First-principles data

HSE06 on r2SCAN geometries gives an In atom (neighbours O at 2.11, 2.13, 2.16 and 2.18 Å; H at 1.96 Å; nearest metal Ga at 3.40 Å; 1.96 Å from the defect) at an O vacancy holding one H (charge 0; as H on metal; the missing O was bonded to 3 In; nearest metals In at 2.0 Å, In at 2.1 Å, In at 2.1 Å, Ga at 3.5 Å and In at 3.8 Å) in amorphous 3:1:1 indium-gallium-zinc oxide (remark: a learned potential made the glass; it may ionize in a larger cell; this form is never the stable one in HSE06) a s-orbital spin population in the atom's PAW sphere of 0.005 electrons, a p spin population ρp inside the atom's PAW sphere of 0.008 electrons and an atomic d spin population ρd within the PAW radius of 0.006 electrons.
r2SCAN+rVV10 predicts that SiH(NMe2)3 adsorbed on a free monolayer of MoS2 (coverage 0.72 per nm², intact) has a total Bader charge summed over the adsorbate atoms, net of nuclear charge of 0.02 e and a VL shift upon adsorption of -0.33 eV.